Simulation summary

periodic (001) heterostructure of alternating B1-phase MgO and BeO layers, 2 and 1 cation planes in turn, stress-free, space group Cm, pseudocubic axes a ≤ b by PBEsol on r2SCAN+rVV10 geometries (remark: not checked against measurements; the rock-salt cell is probably only metastable; functionals give different forms of the rock-salt cell) → mean Born effective charge of O along a -1.93 e, mean Born effective charge of O along b -1.93 e, mean Born effective charge of O along c -1.90 e